DFT results

With B2GP-PLYP-D3(BJ)//ωB97X-D3(BJ), we obtain for gaseous ScEt2(OH) (name: diethyl(hydroxo)scandium) (remark: not checked against measurements) a vertical ionisation energy (VIE) of 7.90 eV, an adiabatic ionisation potential (AIP) of 7.24 eV, an AEA with rearrangement upon electron attachment of 0.34 eV and a vertical detachment energy of the rearranged anion of 0.74 eV.